| Formula | Symmetry | Theory | Result |
|---|---|---|---|
| In$_{2}$GaTe$_{4}$Br | C2, monoclinic | r2SCAN+rVV10 | ρ$_{calc}$ 5.28 g/cm³; cohesive energy 2.94 eV atom⁻¹ |
| Co$_{2}$BPSe$_{6}$ | P2$_{1}$/m, monoclinic | r2SCAN+rVV10 | ρ$_{calc}$ 5.51 g/cm³; decomposition energy ΔE$_{d}$ (compound minus competing phases) -17 meV per atom; cohesive energy 3.94 eV atom⁻¹ |